Calculated properties

tetragonal NdFe2P2 [No. 139] by r2SCAN+DMFT at 600 K with a fixed double counting, paramagnetic, with an assumed rate for phonons (remark: with mostly assumed scattering) => resistivity at 600 K by DMFT 52.3 μΩ cm, paramagnet's Seebeck coefficient at 600 K by DMFT -30 μV/K
tetragonal Fe2B by r2SCAN+DMFT at 600 K with a fixed double counting, paramagnetic, with an assumed rate for phonons => resistivity at 600 K by DMFT 68 μΩ cm
cubic MnOs [No. 221], double counting: fixed, bands: r2scan, kelvin: 600 by r2SCAN+DMFT at 600 K with a fixed double counting, paramagnetic, with an assumed rate for phonons => resistivity at 600 K by DMFT 52.3 μΩ cm, paramagnet's Seebeck coefficient at 600 K by DMFT -3 μV/K
CoOs3 [Pm-3m] by r2SCAN+DMFT at 600 K with a fixed double counting, paramagnetic, with an assumed rate for phonons (remark: with mostly assumed scattering) => resistivity at 600 K by DMFT 10 μΩ cm, Seebeck coefficient at 600 K by DMFT -4.7 μV/K
orthorhombic Mn4Fe3Al [No. 69], double counting: fixed, bands: r2scan, kelvin: 600 by r2SCAN+DMFT at 600 K with a fixed double counting, paramagnetic, with an assumed rate for phonons => resistivity at 600 K by DMFT 88 μΩ cm, paramagnet's Seebeck coefficient at 600 K by DMFT -1 μV/K
BiIrO4 [P21/c] by r2SCAN+DMFT at 600 K, paramagnetic, with an assumed rate for phonons (remark: with mostly assumed scattering) => resistivity at 600 K by DMFT 166 μΩ cm, Seebeck coefficient at 600 K by DMFT 9.5 μV/K
orthorhombic Co3Pt5 [No. 65] by r2SCAN+DMFT at 600 K with a fixed double counting, paramagnetic, with an assumed rate for phonons => resistivity at 600 K by DMFT 33 μΩ cm
hexagonal Hf2TaMn3 [No. 194] by r2SCAN+DMFT at 600 K with a fixed double counting, paramagnetic, with an assumed rate for phonons (remark: with mostly assumed scattering) => resistivity at 600 K by DMFT 89 μΩ cm
MnFe4 [Fmmm] by r2SCAN+DMFT at 600 K with a fixed double counting, paramagnetic, with an assumed rate for phonons => resistivity at 600 K by DMFT 73 μΩ cm, Seebeck coefficient at 600 K by DMFT -0.4 μV/K
orthorhombic Fe2B7 [No. 55] by r2SCAN+DMFT at 600 K with a fixed double counting, paramagnetic, with an assumed rate for phonons (remark: with mostly assumed scattering) => resistivity at 600 K by DMFT 188 μΩ cm, paramagnet's Seebeck coefficient at 600 K by DMFT 1 μV/K
Fe5Pd4 [I4/mmm] by r2SCAN+DMFT at 600 K with a fixed double counting, paramagnetic, with an assumed rate for phonons => resistivity at 600 K by DMFT 104 μΩ cm, paramagnet's Seebeck coefficient at 600 K by DMFT -6 μV/K
hexagonal SmMn6Sn6 [No. 191] by r2SCAN+DMFT at 600 K with a fixed double counting, paramagnetic, with an assumed rate for phonons => resistivity at 600 K by DMFT 217 μΩ cm, Seebeck coefficient at 600 K by DMFT -0.8 μV/K
rhombohedral Fe3Co3Si2 [No. 160] by r2SCAN+DMFT at 600 K with a fixed double counting, paramagnetic, with an assumed rate for phonons => resistivity at 600 K by DMFT 173.5 μΩ cm, paramagnet's Seebeck coefficient at 600 K by DMFT -37 μV/K
D03 Fe3Ga by r2SCAN+DMFT at 600 K with a fixed double counting, paramagnetic, with an assumed rate for phonons => resistivity at 600 K by DMFT 182 μΩ cm, paramagnet's Seebeck coefficient at 600 K by DMFT -8 μV/K
orthorhombic WMn3B4 [No. 25], double counting: fixed, bands: r2scan, kelvin: 600 by r2SCAN+DMFT at 600 K with a fixed double counting, paramagnetic, with an assumed rate for phonons => resistivity at 600 K by DMFT 105 μΩ cm, paramagnet's Seebeck coefficient at 600 K by DMFT 7 μV/K
tetragonal ErNiSb2 [No. 129] by r2SCAN+DMFT at 600 K with a fixed double counting, paramagnetic, with an assumed rate for phonons (remark: with mostly assumed scattering) => resistivity at 600 K by DMFT 33 μΩ cm
tetragonal Fe5Co4 [No. 139] by r2SCAN+DMFT at 600 K with a fixed double counting, paramagnetic, with an assumed rate for phonons => resistivity at 600 K by DMFT 68.1 μΩ cm, paramagnet's Seebeck coefficient at 600 K by DMFT -3 μV/K
rhombohedral Fe3GaAl [No. 166] by r2SCAN+DMFT at 600 K with a fixed double counting, paramagnetic, with an assumed rate for phonons => resistivity at 600 K by DMFT 140 μΩ cm
CaMnGe [P4/nmm] by r2SCAN+DMFT at 600 K with a fixed double counting, paramagnetic, with an assumed rate for phonons => resistivity at 600 K by DMFT 712 μΩ cm, Seebeck coefficient at 600 K by DMFT 1.4 μV/K
orthorhombic Hf2NbMn3 [No. 38] by r2SCAN+DMFT at 600 K with a fixed double counting, paramagnetic, with an assumed rate for phonons => resistivity at 600 K by DMFT 119 μΩ cm
orthorhombic CuPtO2 [No. 47], double counting: following, bands: r2scan, kelvin: 600 by r2SCAN+DMFT at 600 K, paramagnetic, with an assumed rate for phonons (remark: with mostly assumed scattering) => resistivity at 600 K by DMFT 35 μΩ cm, Seebeck coefficient at 600 K by DMFT -10.7 μV/K
tetragonal LaCo2Ge2 [No. 139] by r2SCAN+DMFT at 600 K with a fixed double counting, paramagnetic, with an assumed rate for phonons (remark: with mostly assumed scattering) => resistivity at 600 K by DMFT 52 μΩ cm, Seebeck coefficient at 600 K by DMFT 0.1 μV/K
Cu2MnSn [Fm-3m] by r2SCAN+DMFT at 600 K with a fixed double counting, paramagnetic, with an assumed rate for phonons => resistivity at 600 K by DMFT 148 μΩ cm, Seebeck coefficient at 600 K by DMFT 9.7 μV/K
ErFe2Al [Pmma] by r2SCAN+DMFT at 600 K with a fixed double counting, paramagnetic, with an assumed rate for phonons => resistivity at 600 K by DMFT 117 μΩ cm, Seebeck coefficient at 600 K by DMFT -6.7 μV/K
tetragonal Nd2Mn3CuGe4 [No. 115] by r2SCAN+DMFT at 600 K with a fixed double counting, paramagnetic, with an assumed rate for phonons => resistivity at 600 K by DMFT 269 μΩ cm, Seebeck coefficient at 600 K by DMFT 2.8 μV/K
orthorhombic Gd2Co3Ga9 [No. 63] by r2SCAN+DMFT at 600 K with a fixed double counting, paramagnetic, with an assumed rate for phonons (remark: with mostly assumed scattering) => resistivity at 600 K by DMFT 82 μΩ cm, Seebeck coefficient at 600 K by DMFT -20.9 μV/K
tetragonal GdRuSb2 [No. 129] by r2SCAN+DMFT at 600 K with a fixed double counting, paramagnetic, with an assumed rate for phonons (remark: with mostly assumed scattering) => resistivity at 600 K by DMFT 38 μΩ cm, Seebeck coefficient at 600 K by DMFT 3.5 μV/K
cubic Fe5Co3 [No. 229] by r2SCAN+DMFT at 600 K with a fixed double counting, paramagnetic, with an assumed rate for phonons => resistivity at 600 K by DMFT 75 μΩ cm, paramagnet's Seebeck coefficient at 600 K by DMFT -1 μV/K
orthorhombic Fe5Co6Si [No. 71] by r2SCAN+DMFT at 600 K with a fixed double counting, paramagnetic, with an assumed rate for phonons => resistivity at 600 K by DMFT 124 μΩ cm, paramagnet's Seebeck coefficient at 600 K by DMFT -15 μV/K
tetragonal MnCo2Ga3 [No. 123] by r2SCAN+DMFT at 600 K with a fixed double counting, paramagnetic, with an assumed rate for phonons => resistivity at 600 K by DMFT 147 μΩ cm, Seebeck coefficient at 600 K by DMFT -0.3 μV/K
MnGaAl3 [Imma] by r2SCAN+DMFT at 600 K with a fixed double counting, paramagnetic, with an assumed rate for phonons (remark: with mostly assumed scattering) => resistivity at 600 K by DMFT 131 μΩ cm, Seebeck coefficient at 600 K by DMFT -22.4 μV/K
rhombohedral Zr3Co8Ga [No. 160] by r2SCAN+DMFT at 600 K with a fixed double counting, paramagnetic, with an assumed rate for phonons (remark: with mostly assumed scattering) => resistivity at 600 K by DMFT 99 μΩ cm, Seebeck coefficient at 600 K by DMFT -10.1 μV/K